Calculated properties

r2SCAN meta-GGA run on ScPd2Sn2 [Pmmn, no. 59], (001) surface, outermost layer a half layer of Pd, subsurface 2 Sn finished: E_vac − E_F = 4.68 eV
r2SCAN meta-GGA run on YNiGe3 [Cmmm, no. 65], (001) surface, outermost layer YGe, subsurface NiGe2 finished: E_vac − E_F = 3.73 eV
r2SCAN meta-GGA run on Ni2Fe3Sn(PO4)6 [R3, no. 146], (01-12) surface, outermost layer a half layer of Ni, subsurface 2 O finished: E_vac − E_F = 7.75 eV
r2SCAN meta-GGA run on V7Sn [I4/mmm, no. 139], (101) surface, outermost layer a half layer of Sn, subsurface V finished: E_vac − E_F = 4.31 eV
r2SCAN meta-GGA run on Nb5GaSb2 [I4/mcm, no. 140], (110) surface, outermost layer 2 Nb, subsurface Sb finished: E_vac − E_F = 3.88 eV
r2SCAN meta-GGA run on BaV8O16 [P-1, no. 2], (001) surface, outermost layer 2 O, subsurface 2 V finished: E_vac − E_F = 4.63 eV
r2SCAN meta-GGA run on Fe5Al2Si [I4/mmm, no. 139], (101) surface, outermost layer Al, subsurface Fe and Fe finished: E_vac − E_F = 4.65 eV
r2SCAN meta-GGA run on PrRhGe3 [I4mm], (001) surface, ending in Rh over 2 Ge finished: E_vac − E_F = 4.57 eV
r2SCAN meta-GGA run on Cr3N2 [R-3c, no. 167], (01-12) surface, outermost layer a half layer of Cr, subsurface N finished: E_vac − E_F = 3.90 eV
r2SCAN meta-GGA run on Heusler Co2ZnGe, (110) surface, outermost layer Co2ZnGe, subsurface Co2ZnGe finished: E_vac − E_F = 4.84 eV
r2SCAN+rVV10 run on ThBi2 [P4/nmm, no. 129], (100) surface, outermost layer ThBi2, subsurface ThBi2 finished: E_vac − E_F = 4.29 eV
r2SCAN meta-GGA run on orthorhombic Fe3B [Pnma, no. 62], (010) surface, outermost layer Fe, subsurface FeB finished: E_vac − E_F = 3.66 eV